Calculated properties

We ran rVV10 on hafnium tin sulfide (HfSnS4) in C2/c (remark: without LO-TO splitting) and found that its highest-frequency Γ mode without LO–TO splitting is 319 cm⁻¹.

When the Pd-Mg-Cu compound Pd3MgCu2 in P-3m1 is calculated with GGA-PBEsol (remark: without LO-TO splitting), the highest-frequency Γ mode without LO–TO splitting is 323 cm⁻¹.

When yttrium niobium selenide (Y6NbSe12) in R-3 is calculated with r²SCAN (remark: without LO-TO splitting), the highest-frequency Γ mode without LO–TO splitting is 235 cm⁻¹.

When strontium gold zinc germanide (SrAuZn2Ge) in I4mm is calculated with GGA-PBEsol (remark: without LO-TO splitting), the highest-frequency Γ mode without LO–TO splitting is 202 cm⁻¹.